Calculated properties

MnAg10 in C2/m, on the lattice of MnPd10; r²SCAN; density of states within about 0.4 eV of the Fermi energy 0.258 states/eV per atom; spin polarisation near the Fermi level -10.58 %; maximum local spin moment 4.059 Bohr magnetons
FeIn2SnO6 in R-3, no spin; r²SCAN; density of states within about 0.4 eV of the Fermi energy 0.639 states/eV per atom; energy relative to the ferromagnetically initialized state 991.3 meV per Fe atom
Sc6Bi2SbTe3 in #12; r²SCAN; density of states within about 0.4 eV of the Fermi energy 0.574 states/eV per atom
Mn3IrRhSe8 in #8, pressurized to 1 GPa; LDA (remark: not the ground state); density of states within about 0.4 eV of the Fermi energy 0.624 states/eV per atom; spin polarisation near the Fermi level -13.44 %; maximum local spin moment 3.833 Bohr magnetons